DFT results

| crystal | symmetry | case | method | remark | result |
|---|---|---|---|---|---|
| Mo3SSe4Te | Cm | - | HSE06+D3(BJ) | - | computed smallest valence-to-conduction band gap at the same k-point 1.847 eV |
| Ag$_2$HgGeSSe$_3$ | Cm | +0.5% biaxial strain in the (001) plane | DFT (r2SCAN) | without LO-TO splitting | highest Γ-point phonon frequency 353 cm^-1 |